Calculated properties

HfTiO4 (P21212), (010) surface, 5.1 Å film; r2SCAN; ionization potential: 7.0 eV
vacancy-ordered double perovskite Cs2SnCl6 (110) surface (Fm-3m, #225), 11.0 Å film; PBEsol; ionization potential: 7.1 eV
trigonal InGa2Al3N6 (indium gallium aluminum nitride) (P3m1, #156), neutral In interstitial, 36-atom cell; PBE+D3(BJ) (remark: doubtful: the moment doesn't fit the electron count, so bands are partly filled on this k-mesh); net spin magnetic moment per cell: 0.605 μB; largest local spin magnetic moment μ_spin: 0.072 μB
trigonal TaWS2Se2 (P3m1, #156), neutral S vacancy (next to 3 W), 24-atom cell, from the pure elements; PET-OMAD-S (machine-learned potential) (remark: doubtful: it includes the strain energy of another functional's geometry); defect formation energy: 3.7 eV